crystal, space group, system, theory, remark, total magnetic moment per atom [μB per atom]
FeCoNi2B2, "Fmm2, no. 42", -, rVV10, -, 0.49
Ti2CoCu, "P4/mmm, no. 123", -0.5% equibiaxial strain in (100), DFT (PBEsol), doubtful, 0.07
Ca2LaRuO6, "R-3, no. 148", -, DFT (LDA), -, 0.30
AgCrTiS4, P2/m, -, DFT (PBE), -, 0.42
Fe2Co2Ni, C2/m, at 5 GPa, DFT (PBE), -, 1.80
Mn2AgAl, "P4/mmm, no. 123", alternating spin-up and spin-down (100) planes, DFT (r2SCAN), -, 0.00
Mn2FePt9, P4/mmm, -, DFT (PBEsol), -, 1.09
CsRbNi2F8, "P4/nmm, no. 129", -, PBE+U, -, 0.00